First-principles data

the gas-phase protolysis Ta(CH3)3Cl2 + HBr → Ta(CH3)3BrCl + HCl was studied in ωB97X-D3(BJ), where its entropy of activation at 298 K with respect to the free reactants (singlet channel, 1 bar standard state) equals -161.5 J/(mol K) and its ΔZPVE from the separated reactants to the singlet TS equals 4.2 kJ/mol.

polar orthorhombic (Pca21) ZrO2 with Sr on 6.25% of the cation sites and Nb on 12.5% of the cation sites (stress-free, one quasi-random Zr26Nb4Sr2O64 cell, single domain, axis 1 the long one and 3 along the polarization as counted from fluorite) was studied in DFT (PBEsol) (remark: not checked against measurements), where its piezo coefficient d33 equals -0.8 pm/V, its piezo coefficient d31 equals -4.8 pm/V, its piezo coefficient d32 equals -4.5 pm/V, its piezo coefficient d15 equals -2.3 pm/V, its piezo coefficient d24 equals 15.9 pm/V and its effective piezoelectric coefficient d33,f of a clamped film along c equals -3.64 pm/V.

The etch step F(g) → F (on the site's own Ge), with the surface's Ge-Si and Ge-F parted, and Si-F formed (the first reaction of F• near the Ge-Si back bond of (*Si)GeF3; once the site has reacted with 2 F2) on Si0.5Ge0.5(100) 2×1 with a single F bonded to each dimer atom (at a site where one Ge atom starts bonded to F at 1.70, F at 1.75, F at 1.75, F at 2.28, Si at 2.37 Å, 1.22 nm² cell) was studied in r2SCAN+rVV10 (remark: one random arrangement of the alloy), where its new Ge–F bond length in the product equals 1.70 angstrom.

the reaction SiH3N(CH3)2* → SiH2N(CH3)2* + H* on Si-terminated tetragonal MoSi2(112) precovered with 4.0 N(CH3)2 per nm² (1.24 nm² cell) was studied in optB88-vdW//rev-vdW-DF2 (remark: the same calculation in rev-vdW-DF2 missed its lab check on clean surfaces' barriers; the surface itself rearranges; it binds differently on the clean surface), where its ΔETS relative to the clean surface (gas-phase reference for both) equals 1.62 eV.

A beryllium substitutional on gallium paired with a calcium substitutional on gallium in wurtzite gallium nitride (global-minimum configuration found for each charge state) was studied in hybrid DFT (HSE06) (remark: the pair may not be bound; its two charges lie on unlike sites or axes; not checked against measurements), where its defect level E(-1/-2) − Ev, hydrostatic strain with ΔV/V₀ = -1.5% equals 1.461 eV, its defect level E(-1/-2) − Ev, hydrostatic strain with ΔV/V₀ = +1.5% equals 1.410 eV, its CTL (-1/-2) referenced to the valence band edge, -2% in-plane biaxial strain on (001) equals 1.465 eV, its CTL (-1/-2) referenced to the valence band edge, +2% in-plane biaxial strain on (001) equals 1.234 eV, its CTL (-1/-2) from the valence band edge at -1% strain, [100] uniaxial loading, most favourable orientation equals 1.402 eV and its CTL (-1/-2) from the valence band edge at +1% strain, [100] uniaxial loading, most favourable orientation equals 1.395 eV.

Within transition-state theory on HSE06-D3(BJ)//r2SCAN+rVV10 with a CCSD(T) cluster correction, the reaction O-H* + O-In(OH)2* → (O)2In(OH)* + H2O (condensation; following O-H* + InMe3 → O-InMe2* + CH4 and then O-InMe2* + H2O → O-InMe(OH)* + CH4 and then O-InMe(OH)* + H2O → O-In(OH)2* + CH4; the grafted In is bonded to one O and one OH of the surface) on SiO2 (amorphous, OH coverage 4.1 nm⁻²) (simulation cell of area 1.45 nm²) (remark: not checked against measurements; one patch of a glass that a learned potential made; the products lie above the transition state) is found to have a lg(k/s⁻¹) for passage through the transition state at 100 °C of 10.3, a lg(k/s⁻¹) for passage through the transition state at 200 °C of 10.8, a lg(k/s⁻¹) for passage through the transition state at 300 °C of 11.1 and a lg(k/s⁻¹) for passage through the transition state at 400 °C of 11.4.

Pb-substituted 4H-SiC (P63mc, 2.78% of C atoms replaced, dopant density 1.3×10²¹ cm⁻³) (r2SCAN cell dimensions of the dopant-free crystal, periodic neutral dopants, h site 4-fold coordinated by Si, local point group 3m, spin-orbit effects excluded) was studied in TASK on r2SCAN geometries (remark: not checked against measurements; another form is close in energy, and other methods may prefer it), where its calculated mean energy of the Pb p in-gap level relative to the valence band maximum equals 1.16 eV, its calculated onset of the Pb p impurity band in the band gap, measured from the valence band top equals 0.58 eV, its calculated top of the Pb p impurity level in the band gap, relative to the valence band maximum equals 1.89 eV, its occupancy f of the Pb-p gap level equals 100 % and its Pb p gap level, fraction on Pb equals 33 %.

Within DFT (r2SCAN), a nickel substitutional on germanium in rutile germanium dioxide is found to have a nearest-neighbor Ni-O distance (charge state 0) of 1.87 angstrom, a Δr(Ni) from the lattice site, q = 0 of 0.00 angstrom, a nearest-neighbor Ni-O distance (charge state -1) of 1.88 angstrom, a Δr(Ni) from the lattice site, q = -1 of 0.00 angstrom, a nearest-neighbor Ni-O distance (charge state -2) of 1.97 angstrom and a Δr(Ni) from the lattice site, q = -2 of 0.00 angstrom.

Within PBEsol (partly with r2SCAN force constants) + T-matrix and Boltzmann transport, a gold substitutional on gallium in zinc blende gallium arsenide (charge state 0, 2 unpaired spins, defect concentration 1e20 cm⁻³) (remark: the same calculation in r2SCAN missed its lab check; leaves out scattering by the defect's spin or reorientation; rough, as its electronic state depends on the k-points) is found to have a lattice thermal conductivity κL at 200 K of 21.1 W/mK, a lattice thermal conductivity κL at 400 K of 12.6 W/mK and a lattice thermal conductivity κL at 600 K of 9.06 W/mK.

C on O's site next to Fe on Ga's site in β-Ga2O3 [C2/m] (charge +1, spin 2, on the Ga site with 6 O at a mean 2.00 Å and the O site with 3 Ga at a mean 1.87 Å, about Cs symmetry, nucleus: Ga with 4 O at 1.83 to 1.86 Å, 3.35 Å from the atom with the most spin, mean of 2 alike) was studied in PBEsol on HSE06 geometries (remark: may be spin-contaminated; the isotropic part lacks core polarization), where its Fermi contact term for ⁶⁹Ga equals 13.7 MHz and its dipolar hyperfine coupling T(⁶⁹Ga) (A∥ = A_iso + 2T) equals 1.14 MHz.

Within DFT (r2SCAN), Hf on Sc's site in ScAl [Pm-3m] (remark: not checked against measurements) is found to have a dissolution energy of Hf with elemental bulk Hf and Sc as reference states of 0.50 eV.

An In atom (with a share of the trapped electrons; neighbours O at 2.20, 2.22, 2.27, 2.30 and 2.44 Å; nearest metal Ga at 2.93 Å; 2.07 Å from the defect) at an O vacancy (charge 0; the missing O was bonded to 1 In and 2 Ga; nearest metals Ga at 1.5 Å, In at 2.1 Å, Ga at 2.1 Å, In at 3.0 Å and In at 3.5 Å) in amorphous In-Ga mixed oxide with a molar In-to-Ga ratio of 2:1 was studied in HSE06 on r2SCAN geometries (remark: such values missed their lab check, which had only other elements; a learned potential made the glass), where its indium-115 quadrupolar coupling C_Q equals 172 MHz and its electric field gradient asymmetry parameter equals 0.55.

Within r2SCAN+rVV10//rev-vdW-DF2, ZrCl4* + AlI3* → AlClI3* + ZrCl3* on the Al-terminated (110) surface of D0₂₃ ZrAl3 (remark: this method puts whole depositions too far uphill) is found to have a ΔrE for separately adsorbed species of 1.65 eV.

Within rev-vdW-DF2, *SiH4 + *Cl → *SiH3 + *HCl on tetragonal WSi2(112), Si-terminated, with 8.0 Cl/nm² preadsorbed (A = 1.24 nm²) (remark: this method missed its lab check on clean surfaces' barriers; the surface itself rearranges; the layer rearranges into a lower form than its reference; the layer has a lower arrangement that the search missed; the barrier may be too high, as the path starts above the reactants' lowest state; the layer rearranges into a higher form than its reference, and a lower one may exist; may include a further rebuilding of the surface) is found to have a reaction barrier referenced to the separately adsorbed reactants of 1.97 eV.

substitutional P on the W site in amorphous W64B20N16 (avg. over sites) was studied in RPBE on r2SCAN geometries (remark: not checked against measurements; a learned potential made the glass), where its E_sub with μ_P and μ_W set to the bulk elements equals 0.66 eV.

Within hybrid DFT (HSE06), a silicon substitutional on gallium paired with a phosphorus monovacancy in zinc blende gallium phosphide [#216] (charge -1, spin 1/2, about C1 symmetry, nucleus: P with 4 Ga at 2.35 to 2.39 Å, 2.39 Å from the atom with the most spin) (remark: a lower, rearranged state exists) is found to have a spin-up minus spin-down electron count in the atom's Voronoi cell of 0.060 electrons, a spin-up minus spin-down s occupation in the atom's PAW sphere of 0.006 electrons, an integrated p spin density inside the atomic PAW sphere of 0.023 electrons and an integrated d spin density inside the atomic PAW sphere of 0.003 electrons.